Calculated properties

DFT (r2SCAN) predicts that Cu1 Mn1 Zr2 (P4/mmm, No. 123) has an average DOS within approximately ±0.2 eV of the Fermi level of 0.835 states/eV per atom and an average band velocity magnitude at E_F of 3.778 10⁵ m/s.
SevenNet-l3i5+D3(BJ) (machine-learned potential) predicts that Br substituting for S (next to 5 Ag) in Ba2LaAg5S6 (C2/m) (1 in 12) has a substitution energy of -0.09 eV.
HSEsol gives Al1 In1 Se3 (R3m, No. 160) a calculated minimum direct band gap of 1.527 eV and a hole eff. mass (directional harmonic avg.) of 0.709 m_e.
hybrid DFT (HSE06) gives Ca substituting for K in KAuCdSe2 (P-1) (1 in 6) (remark: doubtful: it includes the strain energy of another functional's geometry) a substitution energy of 0.51 eV.
hybrid DFT (HSE06) predicts that As1 Ir1 Sb1 (P2₁/c, No. 14) has a calculated VBM–CBM gap of 1.29 eV. In experiments on As1 Ir1 Sb1 (phase not stated), the band gap is 0.4 eV (ceramic, thermal gap, approximate, from data up to 800 K, resistivity vs temperature).
r2SCAN+SOC gives the (100) facet of Ag1 Au2 In1 (I-4m2, No. 119) (d_slab = 8.2 Å) a work function of 4.48 eV.
hybrid DFT (HSE06) predicts that the (10-11) facet of Ag2 Pt3 (R-3m, No. 166) (d_slab = 4.8 Å) has a calculated VBM–CBM gap of 0.00 eV.
hybrid DFT (HSE06) gives a neutral La vacancy (site 4 of 5) in MgLa14Bi (P4/mmm) (32-atom cell, from the pure elements) (remark: doubtful: it includes the strain energy of another functional's geometry) an E_form of 1.49 eV.